Computed values

MACE-MPA-0 (machine-learned potential) gives Nb₂O₉Sr₃Ti [P-3m1] a volume of 13.2 Å³/atom.